Mo₄Se₃STe₄, nanosheet by rSCAN (remark: doubtful: it includes the strain energy of another functional's geometry) => mixing energy relative to isostructural MoSTe and MoSeTe sheets -2.078 meV per atom
(110)-oriented NbTe₄ surface (P4/mcc), 18.4 Å thick by DFT (PBEsol) => WF 4.1 eV
(110)-oriented rock-salt BaS surface, 15.7 Å thick by hybrid DFT (HSE06) => calculated smallest valence-to-conduction band gap at the same k-point 2.602 eV [lab value: bulk BaS (NaCl type, Fm-3m): smallest direct gap 3.94 eV (single crystal, 2 K, direct gap at X point)]
In₂Al₇Ni₆ (R3) by DFT (LDA) (remark: doubtful: it includes the strain energy of another functional's geometry) => mixing energy relative to Ni₂In₃ and Ni₂Al₃ in the P3̄m1 structure 17.76 meV per atom